Calculated properties

[r2SCAN+U] NiMoO₄ [Cmcm]: ω_max = 988 cm-1, highest longitudinal-optic mode frequency at the Brillouin zone centre = 988 cm-1, phonon band center = 389 cm-1, Debye temperature θD from the average phonon frequency = 746 K, largest gap in the vibrational density of states (VDOS) = 272 cm-1, zero-point energy (ZPE) = 72.3 meV atom⁻¹
[r2SCAN+rVV10] TlAlBr₄ [P2/c]: ω_max = 425 cm-1, highest longitudinal-optic mode frequency at the Brillouin zone centre = 425 cm-1